uncovered (110) surface of TiO2 with the rutile structure, ordered monolayer of the carboxylic acid C7HF5O2 (R-COOH → RCOO* + H*, R = pentafluorophenyl, H* on a surface anion) / r2SCAN+rVV10 on rev-vdW-DF2 geometries (remark: not checked against measurements; sensitive to the slab's thickness; a small difference, which magnifies errors) / reaction energy per added molecule (on going from 2.09 to 2.61 per nm², negative if favourable) -2.0 eV / reaction energy per added molecule (on going from 2.61 to 3.49 per nm², negative if favourable) -2.0 eV
bare rutile SnO2(110), ordered monolayer of the thiol C7H8S (R-SH → RS* + H*, R = benzyl, H* on a surface anion) / BEEF-vdW on rev-vdW-DF2 geometries (remark: not checked against measurements; sensitive to the slab's thickness; a small difference, which magnifies errors) / reaction energy per added molecule (on going from 2.33 to 3.11 per nm², negative if favourable) -1.5 eV / reaction energy per added molecule (on going from 3.11 to 4.66 per nm², negative if favourable) 0.2 eV